DFT results

calcium hafnium tin oxide Ca2HfSnO6 (P21/c), partner: Al(001) by r2SCAN+rVV10 with HSE06's edges -> Schottky barrier for electrons against Al(001) by r2SCAN+rVV10 with HSE06's edges 2.27 eV, Schottky barrier for holes against Al(001) by r2SCAN+rVV10 with HSE06's edges 3.93 eV